DFT results

r2SCAN on HSE06 geometries run on wurtzite aluminum nitride, O_N-O_N complex, charge +1, spin 1/2, about Cs symmetry, nucleus: Al with 4 N at 1.88 to 1.90 Å, 5.3 Å from the atom with the most spin (remark: this charge is never the stable one) finished: ²⁷Al C_Q = -1.59 MHz, integrated spin magnetization in the atom's Voronoi volume = 0.014 electrons
r2SCAN on HSE06 geometries run on θ-alumina, Hf_Al-F_O complex, charge -1, spin 1/2, on the O site with 3 Al at a mean 1.83 Å and the Al site with 6 O at a mean 1.93 Å, about C1 symmetry, nucleus: Al with 6 O at 1.85 to 1.98 Å, 3.15 Å from the atom with the most spin finished: ²⁷Al C_Q = -1.61 MHz, integrated spin magnetization in the atom's Voronoi volume = 0.005 electrons